Within r²SCAN, La2Rh3Zn (space group R-3m, #166) is found to have a near-Fermi-level density of states (DOS, window half-width ≈ 0.2 eV) of 0.450 states/eV per atom, a Voigt–Reuss–Hill shear modulus of 35.72 GPa, an isotropic Young's modulus in the Voigt–Reuss–Hill (VRH) scheme of 97.24 GPa, a c11 of 170.2 GPa, a c12 of 66.21 GPa and a c13 of 94.92 GPa.

Within HSE, LaY2O4 (space group Cmcm, #63) (+0.75% isotropic strain within the (001) plane) (remark: doubtful: the average over energy may be far from the value at the Fermi level itself, and can even change the other way) is found to have a near-Fermi-level density of states (DOS, window half-width ≈ 0.4 eV) of 0.138 states/eV per atom.

Within OFR2, Ti2NbVSi4 (space group Pmmm, #47) (-4.5% isotropic strain within the (010) plane) is found to have an average volume per atom of 13.5 Å^3/atom.

Sc3RuCo2Ga3 (space group P-62m, #189) was studied in DFT-LDA (remark: doubtful), where its net spin moment equals 0.00 μB/atom.

Within r2SCAN-L, VWMoMn (space group P42/mmc, #131) (+1% [001] uniaxial strain) is found to have a near-Fermi-level density of states (DOS, window half-width ≈ 0.2 eV) of 0.427 states/eV per atom.

Within GGA-PBEsol, Mg2Zn2S3Te (space group R3m, #160) is found to have a hole effective mass (harmonic mean over directions) of 0.369 m₀.

NiPdSi2 (space group P4mm, #99) was studied in GGA-PBEsol, where its wavenumber of the lowest-lying optical phonon at the Brillouin zone centre (negative if imaginary) equals 153.2 cm-1, its optical reflectance for 589 nm light equals 52.74 %, its n at 589 nm equals 3.689, its extinction coefficient k at 589 nm equals 3.039, its n at 193 nm equals 1.709 and its extinction coefficient k at 193 nm equals 2.303.

Within PET-OMat-S (machine-learned potential), Ga2CrTeO8 (space group Cmmm, #65) is found to have an average volume per atom of 10.7 Å^3/atom.

Within GGA-PBEsol, Fe2Se3 (space group R-3) (no spin) is found to have a near-Fermi-level density of states (DOS, window half-width ≈ 0.4 eV) of 1.175 states/eV per atom and an energy difference E − E(FM start) of 2.63 meV per Fe atom.

Within rev-vdW-DF2, GaS (space group R-3m, #166) (+2.4% [11-20] uniaxial strain) is found to have a hole effective mass (harmonic mean over directions) of 0.351 m₀, an energy difference ΔE with respect to the unstrained lattice of 3.388 meV/atom and a tension-positive uniaxial stress of 2.141 GPa.

Rb2AgTlF6 (space group C2/m) was studied in HSE, where its cell length a equals 11.10 angstrom, its lattice parameter b equals 6.370 angstrom, its lattice parameter c equals 6.507 angstrom, its density equals 5.288 g/cm^3, its ⟨dNN⟩ equals 2.329 angstrom and its interaxial angle β in the conventional cell equals 125.4 degrees.

Cu2ZnGeSe4 (space group Pmn21, #31) was studied in r²SCAN, where its heat of formation equals -0.43 eV/atom.

Within SevenNet-0 (machine-learned potential), MgCu4P2 (space group R-3m, #166) is found to have a heat of formation of -0.20 eV/atom.

Within GGA-PBEsol, Cu3Fe2Co (space group Pm) (at 4 GPa) is found to have a cell length a of 2.433 angstrom, a lattice parameter b of 4.095 angstrom, a lattice parameter c of 6.690 angstrom, a density of 9.089 g/cm^3, a ⟨dNN⟩ of 2.431 angstrom and a minimum first-shell coordination distance d_min of Fe of 2.426 angstrom.

Within GGA-PBEsol, Gd2MnIr4As3 (space group P-4m2, #115) (remark: doubtful) is found to have a near-Fermi-level density of states (DOS, window half-width ≈ 0.2 eV) of 0.502 states/eV per atom and a spin polarisation in the vicinity of the Fermi level of 1.35 %.

C3H3BrN2O3 (space group P21/m) was studied in HSE06+D3, where its calculated band gap equals 4.31 eV.

Zn4P6N12S (space group I-43m, #217) (-4.5% [111] uniaxial strain, lateral dimensions fixed) was studied in HSE (remark: doubtful), where its hole effective mass (harmonic mean over directions) equals 1.819 m₀.

NbS2 (space group R-3m, #166) was studied in HSE06+D3(BJ), where its heat of formation equals -1.21 eV/atom. Measurements on NbS2 (phase not stated) find a formation enthalpy of -356 kJ/mol (298.15 K).

Within HSE, MoPt3Si5 (space group P3m1, #156) is found to have a near-Fermi-level density of states (DOS, window half-width ≈ 0.2 eV) of 0.350 states/eV per atom.

Within r2SCAN+D3(BJ), WSSe (space group P-6m2) (+1% biaxial strain in the (0001) plane) is found to have a cell length a of 3.264 angstrom, a lattice parameter c of 12.69 angstrom, a density of 8.365 g/cm^3, a ⟨dNN⟩ of 2.475 angstrom, a minimum first-shell coordination distance d_min of W of 2.427 angstrom and a maximum distance from W to its first-shell neighbors of 2.523 angstrom.

SnPt3Se8 (space group C2/m) was studied in r2SCAN+D3(BJ), where its cell length a equals 11.23 angstrom, its lattice parameter b equals 7.492 angstrom, its lattice parameter c equals 6.474 angstrom, its density equals 8.146 g/cm^3, its ⟨dNN⟩ equals 2.531 angstrom and its interaxial angle β in the conventional cell equals 90.23 degrees.

Within GGA-PBEsol, Hf3Ge2 (space group P4/mbm) (at 7.5 GPa) is found to have a near-Fermi-level density of states (DOS, window half-width ≈ 0.2 eV) of 0.660 states/eV per atom.

WCl3Br (space group C2/m) (at 0.5 GPa) was studied in HSE06+D3 (remark: doubtful), where its calculated band gap equals 1.18 eV.

Within TM, HfZr5Se6 (space group P-62m) is found to have a heat of formation of -1.04 eV/atom.

2H-AlP (-2.25% isotropic strain within the (0001) plane) was studied in GGA-PBEsol (remark: doubtful), where its conduction-band effective mass equals 0.33 m₀.

Ta2TiMo5 (space group I4/mmm) was studied in r2SCAN+SOC, where its near-Fermi-level density of states (DOS, window half-width ≈ 0.2 eV) equals 0.687 states/eV per atom.

Pd15AgSn4 (space group P4/mmm, #123) was studied in GGA-PBEsol, where its average volume per atom equals 15.6 Å^3/atom.

Within HSE, Pd4B (space group R-3m, #166) (remark: doubtful: it includes the strain energy of another functional's geometry) is found to have a heat of formation of -0.24 eV/atom.

Within MS0, TaSn2S3Te2Se (space group Cm, #8) (remark: doubtful) is found to have a near-Fermi-level density of states (DOS, window half-width ≈ 0.2 eV) of 0.326 states/eV per atom.

Within optPBE-vdW, Co3Pt2Pd5 (space group P4/mmm, #123) is found to have a net spin moment of 0.79 μB/atom.

CsAsCl6 (space group R-3m, #166) was studied in GGA-PBEsol, where its wavenumber of the lowest-lying optical phonon at the Brillouin zone centre (negative if imaginary) equals -30.52 cm-1.

Within r2SCAN+rVV10, a sheet of Nb2S3Te (uniaxially strained by +1.6% along a shortest lattice vector) (remark: doubtful) is found to have a WF of 5.96 eV.